[DFT (r2SCAN)] tetragonal Sc5PtCu2 (I4/mcm): interband ε2 (0.5 eV) = 64, interband ε2 (0.75 eV) = 48, interband ε2 (1 eV) = 43, interband ε2 (1.25 eV) = 26, interband ε2 (1.5 eV) = 22, interband ε2 (2 eV) = 14
[DFT (r2SCAN)] tetragonal Ti2RhAu (P4/mmm): resistivity times mean free path along worst axis = 11.2 ×10⁻¹⁶ Ω m²
[r²SCAN+rVV10] Ba6As3S (P21/c): states at the Fermi level per eV per atom of its element (Ba 5d) = 0.38, states at the Fermi level per eV per atom of its element (As 4s) = 0.011, states at the Fermi level per eV per atom of its element (As 4p) = 0.088, states at the Fermi level per eV per atom of its element (S 3p) = 0.048
[r²SCAN+rVV10] monoclinic SrCa5Bi6 (P2/m): mean Bader basin volume (Sr) = 20.9 Å³, mean Bader basin volume (Ca) = 15.8 Å³, mean Bader basin volume (Bi) = 45.6 Å³
[DFT (r2SCAN)] monoclinic LiPuO4 (P21/c): energy above hull = 21 meV/atom, cohesive energy = 5.06 eV/atom, density = 6.75 g/cm³, formation energy with spin-orbit coupling = -2.446 eV/atom
[DFT (r2SCAN)] monoclinic Y4RuAu (C2/c): states at the Fermi level per eV per atom of its element (Y 4d) = 0.97, states at the Fermi level per eV per atom of its element (Ru 4d) = 0.29, states at the Fermi level per eV per atom of its element (Au 5d) = 0.083
[DFT (r2SCAN)] YMn2Si3 (Cmcm): plasma frequency = 2.04 eV, rms Fermi velocity = 2.74 ×10⁵ m/s, resistivity times mean free path = 35.4 ×10⁻¹⁶ Ω m², lowest plasma frequency = 1.89 eV, highest plasma frequency = 2.23 eV, resistivity times mean free path along best axis = 29.2 ×10⁻¹⁶ Ω m²
[DFT (r2SCAN)] tetragonal Ba2Mg4InSn3 (P-4m2): electrons per atom (filled shells, Ba 5p) = 6.0, band centre from the Fermi level (filled shells, Ba 5p) = -13.86 eV, electrons per atom (filled shells, In 5s) = 1.6, band centre from the Fermi level (filled shells, In 5s) = -5.08 eV, electrons per atom (filled shells, In 5p) = 2.8, band centre from the Fermi level (filled shells, In 5p) = -1.91 eV